DFT results

formula  space group  case  functional  remark  result
La2Hf3O9  I23  Sc substituting for Hf, 1 in 6  DFT-r2SCAN  -  computed widest gap near the Fermi level 3.079 eV; computed gap between filled and empty levels 0.000 eV
Mn2SbVO6  P21/c  -  MACE-MPA-0 (machine-learned potential)  not the ground state; without LO-TO splitting  highest zone-center phonon 666 cm⁻¹
ScAgTe2  P-3m1  (10-10) surface, 10.8-Å-thick slab  SOGGA  -  computed smallest direct gap 0.451 eV
Zn2GaNO2  Cmc21  -  vdW-DF3-opt1  -  hole mass (harmonic mean over directions) 0.445 m_e
CdHg4S2Se3  Imm2  -  LC-ωPBE+SOC  -  computed widest gap near the Fermi level 4.566 eV; computed gap between filled and empty levels 4.566 eV
Au2AgZn  R-3m  (11-20) surface, 13.1-Å-thick slab  DFT-PBEsol  -  surface energy 1.2 J/m²
Ca2Pt3Cu  R-3m  V_Ca⁰, 24 atoms/cell  DFT-r2SCAN  -  density of states within about 0.4 eV of the Fermi level 0.451 states/eV per atom
MgAgP  F-43m  (110) surface, 8.6-Å-thick slab  DFT-HSE06  -  computed smallest direct gap 0.789 eV
IrPtSi  F-43m  (110) surface, 8.0-Å-thick slab  DFT-PBEsol  -  density of states within about 0.2 eV of the Fermi level 0.516 states/eV per atom
CoNiAg14  Cmmm  -  PBEsol+DMFT  -  largest lasting moment of a d shell in the paramagnet 1.838 μB; largest instantaneous moment of a d shell 1.934 μB
Ti2InN MAX phase  -  (11-20) surface, 7.6-Å-thick slab  DFT (LDA)  -  density of states within about 0.2 eV of the Fermi level 0.659 states/eV per atom
HfPd9Bi2  P4/mmm  N_i⁰, 24 atoms/cell  DFT-r2SCAN  -  density of states within about 0.4 eV of the Fermi level 0.450 states/eV per atom
K2TeI4  I4/mmm  -  DFT-r2SCAN  -  lattice constant a 8.346 Å; lattice constant c 9.065 Å
Cd4HgSTe4  R3m  Se substituting for S, 1 in 4  DFT-r2SCAN  -  substitution energy -0.1 eV
Ga7P4As3  Cm  Hg substituting for Ga (site 7 of 7), 1 in 14  TASK  -  computed widest gap near the Fermi level 1.819 eV; computed gap between filled and empty levels 0.000 eV
Cu4MnTe4  I-42m  -  DFT-PBEsol  -  formation energy 0.0 eV per atom
ScHCl  R-3m  -  N12  -  density of states within about 0.2 eV of the Fermi level 0.223 states/eV per atom
Ca2Zn7Al  P-4m2  neutral Zn vacancy (site 3 of 5), 30-atom cell  DFT-PBEsol  -  density of states within about 0.4 eV of the Fermi level 0.481 states/eV per atom
YScRhPt  P4mm  (110) surface, 4.7-Å-thick slab  DFT-r2SCAN  doubtful  density of states within about 0.2 eV of the Fermi level 0.681 states/eV per atom
BaIrGaO6  P312  (11-20) surface, 10.4-Å-thick slab  DFT-r2SCAN  -  surface energy 0.6 J/m²
Y3Au2Al  P4/mmm  -  mBEEF  -  volume 23 Å³ per atom
ZrNiSi  Imm2  (100) surface, 5.9-Å-thick slab  DFT-PBEsol  -  density of states within about 0.2 eV of the Fermi level 0.799 states/eV per atom
B2 VRu  Pm-3m  (110) surface, 8.4-Å-thick slab  SOGGA  doubtful: it includes the strain energy of another functional's geometry  surface energy 2.8 J/m²
Y2ScGaN4  C2/m  neutral Y vacancy, 32-atom cell, from the pure elements  MACE-MPA-0+D3(BJ) (machine-learned potential)  -  formation energy 6.3 eV